Compound; Space group; Method; Remark; Result
Pb2(Se2)(SeH)2; P1, #1; r²SCAN+rVV10; -; "calculated smallest direct band-gap energy E_g,dir 1.08 eV; calculated band gap with SOC 0.73 eV"
Fe2NiRh9; P4/mmm, #123; DFT-r2SCAN; metallic, and in good metals electrons carry most of the heat; "ratio of bulk modulus to shear modulus 2.04; speed of longitudinal sound waves 5.99 km s⁻¹; transverse wave speed c_T 3.27 km s⁻¹; mean sound speed 3.64 km s⁻¹; Debye temperature θ_D 457 K; κ_L,min 1.2 W/m·K"
Ba3MgAu; C2/m, #12; DFT-r2SCAN; -; "shortest Ba–Au distance 3.29 Å; first-neighbor distance r(Mg–Mg) 3.36 Å"
BaPd6Si4; P-6m2, #187; DFT-r2SCAN; -; worst-axis ρ_0λ 30.0 ×10⁻¹⁶ Ω m²
C13H14ClN3O3Pt; P-1, #2; r²SCAN+rVV10; -; formation energy -0.22 eV/atom
LaVB4; P6/mmm, #191; DFT-r2SCAN; -; "R at λ = 450 nm 55 %; R at λ = 550 nm 64 %; R at λ = 633 nm 62 %; R at λ = 650 nm 61 %"
Ba3Cu2Zn2As4; P-3m1; r²SCAN+rVV10; -; "occupation n_4s per As atom 1.8; occupied As 4s band center relative to the Fermi level -11.00 eV; occupation n_4p per As atom 4.7; occupied As 4p band center relative to the Fermi level -2.86 eV"
tantalum digermanide (TaGe2); I4/mmm, #139; DFT-r2SCAN; -; "ε_2 at 0.5 eV excluding the intraband (Drude) term 10; ε_2 at 0.75 eV excluding the intraband (Drude) term 15; ε_2 at 1 eV excluding the intraband (Drude) term 18; ε_2 at 1.25 eV excluding the intraband (Drude) term 27; ε_2 at 1.5 eV excluding the intraband (Drude) term 33; ε_2 at 2 eV excluding the intraband (Drude) term 24"
C4H18N2O9P2Zn; P-1; DFT-HSE06; -; calculated VBM–CBM gap 6.83 eV
Pb(BF4)2; C2/m, #12; DFT-r2SCAN; -; "shortest B–F distance 1.39 Å; shortest Pb–F distance 2.56 Å"
Ca3Y3ScS8; R-3m; DFT-r2SCAN; -; "ħω_p (intraband, unscreened) 3.30 eV; smallest principal value of unscreened ħω_p 3.06 eV; position of the lowest plasmon resonance 1.56 eV; above-plasmon transparency window width 1.99 eV; α_s (opaque sample) 66 %; luminous transmittance T_lum for a 10 nm thin film 92 %"
PrCrTeO6; P-31c, #163; r²SCAN+U; "4f levels left out; 4f moments left out"; "hydrostatic pressure coefficient of the energy gap 18.5 meV/GPa; calculated band gap volume deformation potential -2.75 eV; calculated derivative of the smallest direct gap with respect to ln V -2.82 eV; d ln M/d ln V 0.13; incompressibility K 148 GPa"